Simulation summary

crystal & space group & system & theory & remark & result \\
\hline
Ni ad-cluster of 3 atoms on Rh(111) & - & minimum-energy surface-parallel geometry & DFT-PBEsol & - & shortest Ni-Ni distance within the cluster 2.40 Å; shortest distance to a surface Rh atom 2.41 Å; net Bader charge on the cluster 0.35 e; net Hirshfeld spin moment on the cluster 1.8 μB; adhesion energy against the free cluster frozen in this shape (positive if bound) 8.35 eV \\
SiBr$_2$Cl$_2$ adsorbed on Si-terminated t-WSi$_2$(112) & - & - & RPBE//rev-vdW-DF2 & the same calculation in rev-vdW-DF2 missed its lab check & adsorption energy (negative if bound) 0.26 eV; formation energy (against HCl(g), SiH4(g), HBr(g) and H2(g)) -2.42 eV \\
gaseous MgEt(NH2) & - & name: amido(ethyl)magnesium & B2GP-PLYP-D3(BJ)//ωB97X-D3(BJ) & not checked against measurements & vertical ionization energy 8.57 eV; adiabatic ionization energy 8.02 eV; adiabatic electron affinity 0.13 eV; anion vertical detachment energy 0.59 eV \\
(0001)-oriented β-Si$_3$N$_4$ with 6.0 NH$_2$ and 6.0 NH surface species per nm² & - & gain peak (mostly the bend of NH bonded to two Si) in the infrared difference spectrum (after less before, reacting groups only, field normal to the surface, 20 cm-1 line width) of the step N-H* + Hf(NEtMe)4 → N-Hf(NEtMe)3* + HNEtMe, simulation cell of 1.5 nm² & r2SCAN+rVV10 & not checked against measurements; the product may have lower forms & infrared intensity gained (per cell, as that of one line of the same height) 27 km/mol \\
gas-phase H$_2$ oxidative addition at (acac)Rh(COD) forming (acac)RhH$_2$(COD) & - & acac: acetylacetonate, cod: 1,5-cyclooctadiene & ωB97X-D3(BJ) & - & activation entropy at 298 K and 1 bar (from separated reactants, singlet path) -113.9 J/(mol K); zero-point contribution to the activation enthalpy (from separated reactants, singlet path) 12.2 kJ/mol \\
an O vacancy near the interface of SiO2 on Si(001) (model 2) & - & 1.4 Å into the amorphous SiO2 from interface 1, total charge 0, reaction: Si-Si + H2O → Si-OH + H-Si & HSE06 + transition-state theory with a kT/h prefactor & one path at one site in one model; not checked against measurements & log10 of the zero-point-corrected reverse rate per second (at 125 °C) -15.6; log10 of the zero-point-corrected reverse rate per second (at 400 °C) -3.7 \\
H-terminated Si(001)-(2×1) with rebonded SB steps & - & reaction H* + H* → H2(g) (recombinative desorption) at the two atoms of the upper terrace's last dimer (Si-H and Si-H), surface supercell of 4.73 nm² & HSE06-D3(BJ)//r2SCAN+rVV10 with a CCSD(T) cluster correction & not checked against measurements; a bare dimer is flat rather than buckled in some state & reaction energy (to the adsorbed products, before desorption) 1.99 eV \\
methylated amorphous SiO2 (a model of SiOCH), with 2.8 Si-CH3 and 1.4 OH per nm² & - & reaction O-H* + Zr(NMe2)4 → O-Zr(NMe2)3* + HNMe2 (Zr(NMe2)4 = tetrakis(dimethylamido)zirconium), 1.45 nm² cell & HSE06-D3(BJ)//r2SCAN+rVV10 & not checked against measurements; one patch of a glass that a learned potential made; the slab may have a lower form & reaction energy (from the separated reactants to the adsorbed products) -2.44 eV; reaction energy (from the separated reactants to the separated products) -1.78 eV; desorption energy of the gaseous product 0.66 eV \\
MoO(CH3)Cl3 adsorbed on Mo(111) & - & - & rev-vdW-DF2 & this method missed its lab check; some starts fell apart, so it may be short-lived & formation energy (against Mo(s), CH4(g), HCl(g), H2O(g) and H2(g)) -6.10 eV \\
reaction Ir(EtCp)(chd)* + O* → Ir(cyclo[C(CHCH3)CHCHCHCH])(chd)* + OH* on Ir(211) & - & chd: 1,3-cyclohexadiene & optB88-vdW//rev-vdW-DF2 & the same calculation in rev-vdW-DF2 missed its lab check & activation barrier from the separately adsorbed reactants 2.03 eV \\
gaseous W(PH3) & - & name: (phosphine)tungsten & ωB97M-V//ωB97X-D3(BJ) & not checked against measurements; includes a large, rough spin-orbit shift; a ground state's spin is unsure; the neutral has a lower form & vertical ionization energy 6.25 eV; adiabatic ionization energy 6.24 eV \\
Ti in place of Al at the 180° domain wall on (11-20) in wurtzite AlN & - & the armchair inversion boundary, charge +1, one defect per 107 Å² of wall, wall moving held flat & HSE06 on r2SCAN+rVV10 geometries & not checked against measurements & barrier for the same area of wall without the defect 2.017 eV \\
gaseous NMe2Pr & - & name: N,N-dimethylpropylamine & binary-encounter-Bethe (BEB) theory on Hartree-Fock orbitals with an ωB97M-V threshold & - & peak total electron-impact ionization cross section 15.9 Å² \\
gas-phase ion-pair formation e⁻ + Htriaz → (CH3)2CHNHNNC(CH3)2⁺ + H⁻ + e⁻ & - & parent molecule: 1,3-diisopropyltriazene & ωB97M-V//ωB97X-D3(BJ) & not checked against measurements & thermochemical threshold energy at 0 K 8.51 eV \\
low-density amorphous InGaZnO$_4$ (4.75 g/cm³) & - & O atom (neighbours Zn at 1.90 Å (which has 3 O), Zn at 1.96 Å (4 O), In at 2.06 Å (3 O); 4.19 Å from the defect) at an O vacancy holding one H (charge 0; as H on metal; the missing O was bonded to 2 In and 1 Zn; nearest metals Zn at 1.7 Å, In at 2.3 Å, In at 2.4 Å, Ga at 3.2 Å and Ga at 3.7 Å) & DFT-r2SCAN & not checked against measurements; a learned potential made the glass; this form is never the stable one in HSE06 & isotropic ¹⁷O hyperfine coupling -80.0 MHz; principal ¹⁷O hyperfine value (smallest in size) -62.0 MHz; principal ¹⁷O hyperfine value (middle in size) -63.0 MHz; principal ¹⁷O hyperfine value (largest in size) -115 MHz \\
amorphous In-Ga-Zn oxide (In:Ga:Zn = 2:2:1) & - & O atom (bonded to 1 In, 2 Ga and 1 Zn; 2.75 Å from the defect) at interstitial H (charge -1; as H on metal; nearest metals Ga at 1.6 Å, In at 2.7 Å, Zn at 2.8 Å, In at 3.1 Å and Ga at 3.5 Å) & DFT-r2SCAN & not checked against measurements; a learned potential made the glass; usually not the lowest form at this charge; includes a lasting rearrangement of the glass; without the cell's charged background, about 0.2 eV higher per unit of positive charge; with the core hole its sign may differ & initial-state O 1s binding-energy shift (relative to its element's mean in the defect-free film) 0.15 eV; initial-state O 1s binding-energy shift (relative to the same atom without the defect) -0.14 eV \\
a single Mo adatom on Ru(0001) under 3% of biaxial compression & - & - & r2SCAN+rVV10 & this method missed its lab check on metal adatoms & adsorption energy from the free atom (negative if bound) -4.809 eV \\
gaseous GaEt3 & - & name: triethylgallium (TEGa) & CCSD(T)//ωB97X-D3(BJ) & - & vertical ionization energy 8.93 eV \\
reaction Ta(C$_2$H$_5$)Br$_4$* + H* → TaBr$_4$* + C$_2$H$_6$* on Al-terminated Al$_3$Ta(110) & - & - & rev-vdW-DF2 & this method puts whole depositions too far uphill & reaction energy (each species adsorbed separately) -1.59 eV \\
amorphous Ga-Zn oxide (Ga:Zn = 1:1) & - & O atom (neighbours Ga at 1.81 Å (which has 4 O), Zn at 1.86 Å (3 O), Zn at 1.96 Å (4 O); 2.75 Å from the defect) at an O vacancy holding one H (charge +1; as H on metal; the missing O was bonded to 2 Ga and 2 Zn; nearest metals Ga at 1.8 Å, Zn at 2.0 Å, Ga at 2.5 Å, Zn at 2.7 Å and Zn at 2.9 Å) & HSE06 on r2SCAN geometries & such values missed their lab check; a learned potential made the glass & quadrupole coupling C_Q of ¹⁷O 5.55 MHz; field-gradient asymmetry η 0.54 \\
B at the Σ11 (113)[1-10] symmetric tilt grain boundary in fcc Cu & - & interstitial, 3.14 solute atoms per nm² & r2SCAN + Landauer transport & this method missed its lab check on pure metals' clean boundaries; may not be converged & specific resistance added to the clean boundary's 0.211 fΩ m²; specific resistance 0.276 fΩ m²; mean electron reflection probability 23.8 %; Landauer conductance per area 0.8644 ×10¹⁵ S/m² \\
tetragonal dimolybdenum nitride & I4$_1$/amd, tetragonal & H randomly substituted for N, mean over directions with stationary atoms, defect-to-lattice-site ratio 3.1:100, or 9% of the nitrogen positions & PBEsol + Kubo-Greenwood & not checked against measurements; may be somewhat high, as the method gives the perfect crystal a resistivity too; the perfect host distorts too; even the perfect host changes shape in PBEsol, so it may not keep this structure & residual resistivity 46.2 μΩ cm; residual resistivity per defect concentration 15 μΩ cm per % of sites \\
bixbyite In2O3 & Ia-3 & N on O's site next to N on O's site, charge +3, spin 1/2, about C1 symmetry, nucleus: N with 1 N at 1.18 Å and 2 In at 2.40 to 2.45 Å, part of the defect and with the most spin & DFT-HSE06 & - & principal ¹⁴N hyperfine value (smallest in size) -15.8 MHz; principal ¹⁴N hyperfine value (middle in size) -16.4 MHz; principal ¹⁴N hyperfine value (largest in size) 56.4 MHz; core-polarization part of the isotropic ¹⁴N hyperfine coupling -23.4 MHz \\
asymmetric 50.1° grain boundary (2 -3 0)/(-2 8 -7) (Σ39) in fluorite NiSi2 & - & - & r2SCAN + Landauer transport & this method missed its lab check on pure metals' clean boundaries; a lower structure may exist; may depend on the cell's size; may not be converged & specific resistance 3.86 fΩ m²; mean electron reflection probability (incident from the (2 -3 0) grain) 66.9 %; mean electron reflection probability (incident from the (-2 8 -7) grain) 68.3 %; Landauer conductance per area 0.1753 ×10¹⁵ S/m² \\